Sr2ZnWO6 (P2_1/c) by r2SCAN => highest phonon frequency 840 cm-1, mean phonon frequency 310 cm-1, Debye temperature of the mean phonon frequency 594 K, widest phonon gap 99 cm-1, zero point energy 57.6 meV/atom, isochoric specific heat at 298 K 0.386 J/(g K)
La3WO6Cl3 (P6_3/m), at a temperature of 300 K by r2SCAN => cubic forces at classical thermal displacements percent of harmonic 14, four phonon percent of heat carrying phonons scattering 4, tunnelling percent of conductivity 9
Ba4CuSb3O12 (Im-3m) by r2SCAN => rms displacement along one axis at 0 K (Ba) 0.036 Å, rms displacement along one axis at 0 K (Cu) 0.050 Å, rms displacement along one axis at 0 K (Sb) 0.029 Å, rms displacement along one axis at 0 K (O) 0.061 Å
Ba2GaSnP (P2_1/m), hole transport by HSE06 + spin-orbit coupling => Seebeck coefficient at 300 K (doping 1e+18 per cm³) 367 μV/K, Seebeck coefficient at 300 K (doping 1e+19 per cm³) 194 μV/K, Seebeck coefficient at 300 K (doping 1e+20 per cm³) 68 μV/K, Seebeck coefficient at 300 K (doping 1e+21 per cm³) 22 μV/K
Cu2MgSiSe2S2 (Fmm2) by r2SCAN => largest longitudinal e 0.32 C/m², largest longitudinal d 4.1 pC/N, largest shear d 6.6 pC/N, size of hydrostatic d 1.7 pC/N, largest longitudinal g 51.2 mV m/N, largest thickness coupling k2 1.1 %
Mg2ZnF6 (P-3m1) by r2SCAN => vibrational free energy (50 K) 57 meV/atom, vibrational free energy (100 K) 55 meV/atom, vibrational free energy (200 K) 46 meV/atom, vibrational free energy (298 K) 29 meV/atom, vibrational free energy (600 K) -62 meV/atom, vibrational free energy (1000 K) -239 meV/atom
Tl2BeF4 (Pnma), electrons by r²SCAN + spin-orbit coupling => Seebeck coefficient at 300 K (doping 1e+18 per cm³) -523 μV/K, Seebeck coefficient at 300 K (doping 1e+19 per cm³) -328 μV/K, Seebeck coefficient at 300 K (doping 1e+20 per cm³) -152 μV/K, Seebeck coefficient at 300 K (doping 1e+21 per cm³) -56 μV/K
WTe2 (R3m) by r²SCAN+rVV10 => non-polar reference's energy above the crystal 185 meV/atom
cubic Laves phase MgCu2 by r2SCAN => mean on site force constant (Mg) 66 N/m, mean on site force constant (Cu) 109 N/m
Bi3O2Se3 (I4/mmm) by r²SCAN + spin-orbit coupling (remark: The undoped crystal's own electrons and holes change the coefficient by 10 μV/K or more up to 10¹⁹ per cm³ at 300 K, up to 10²⁰ at 600 K and up to 10²⁰ at 900 K, and the second set's often at heavier doping and lower temperature too. Those values, of which some even have their sign reversed, hang on the gap, and on giving electrons and holes the same relaxation time. r2SCAN usually makes a gap too narrow. HSE06 gives these bands a gap of 0.38 eV) => undoped Seebeck coefficient with scattering by density of states (300 K) -303 μV/K, undoped Seebeck coefficient with scattering by density of states (600 K) -180 μV/K, undoped Seebeck coefficient with scattering by density of states (900 K) -133 μV/K
Zn2GaCr3Te8 (R-3m), at a temperature of 300 K by r²SCAN+rVV10 => cubic forces at classical thermal displacements percent of harmonic 19, four phonon percent of heat carrying phonons scattering 7, tunnelling percent of conductivity 2
CaTe2F10 (C2/c), hole transport by r²SCAN + spin-orbit coupling (remark: The holes are so heavy that they may hop rather than move in bands, which the calculation assumes) => Seebeck coefficient at 300 K (doping 1e+18 per cm³) 700 μV/K, Seebeck coefficient at 300 K (doping 1e+19 per cm³) 502 μV/K, Seebeck coefficient at 300 K (doping 1e+20 per cm³) 306 μV/K, Seebeck coefficient at 300 K (doping 1e+21 per cm³) 133 μV/K
ordered Mg0.5Cd0.5Se (Cm) by r²SCAN+rVV10 and r²SCAN => elastic constant (C11) 75.0 GPa, elastic constant (C12) 39.7 GPa, elastic constant (C13) 42.1 GPa, elastic constant (C22) 73.9 GPa, elastic constant (C23) 43.3 GPa, elastic constant (C33) 70.5 GPa
LiAlSi (F-43m) by HSE06 + spin-orbit coupling => undoped Seebeck coefficient with scattering by density of states (300 K) -265 μV/K, undoped Seebeck coefficient with scattering by density of states (600 K) -154 μV/K, undoped Seebeck coefficient with scattering by density of states (900 K) -101 μV/K
BaMgO2 (Cmcm) by r2SCAN => highest phonon frequency 699 cm-1, highest longitudinal phonon frequency at gamma 699 cm-1, mean phonon frequency 290 cm-1, Debye temperature of the mean phonon frequency 557 K, widest phonon gap 15 cm-1, zero point energy 54.0 meV/atom
MnSO4 (Cmcm) by r²SCAN+U => highest mode slope 5.5 cm-1/GPa, highest mode Gruneisen parameter 0.28, least Gruneisen parameter of modes from 50 cm-1 -1.4, bulk modulus 64 GPa